Computed values

compound & symmetry & system & theory & remark & result \\
\hline
HfZr3O8 & Amm2 & +5.4% shear strain between [001] and [010] & PBE0@PBE & - & calculated smallest valence-to-conduction band gap at the same k-point 7.013 eV \\
TiNbRu$_{2}$ & P4/mmm, no. 123 & sheared by +2.4% between the [110] and [001] axes & PBE & - & calculated bandgap energy 0.00 eV \\
MnFe$_{5}$Sn$_{2}$Ge$_{2}$ & Cm, no. 8 & under uniaxial strain of +2% in the [100] direction & PBE & - & V/N 15.1 A^3/atom \\
wurtzite CdTe & P6$_{3}$mc, no. 186 & P = 0.5 GPa & WC & - & lowest ω$_{opt}$(Γ) (< 0 if imaginary) 22.58 cm⁻¹ \\
NbO$_{2}$ & I4$_{1}$/amd, no. 141 & P = 9 GPa & PBE & - & mean density of states in a window of roughly ±0.2 eV centred on E$_{F}$ 0.234 states/eV per atom \\
Sc4HfZrSi2O14 & Cm & - & SevenNet-l3i5 (machine-learned potential) & - & V/N 13.4 A^3/atom \\
IrRu$_{3}$Si$_{4}$ & Pm, no. 6 & - & PET-OMat-S (machine-learned potential) & without LO-TO splitting & highest optical phonon frequency at Γ 427 cm⁻¹ \\
double perovskite Sr$_{2}$MgWO$_{6}$ & I4/m, no. 87 & P = 20 GPa & PBE & doubtful & electron band mass 1.13 m₀ \\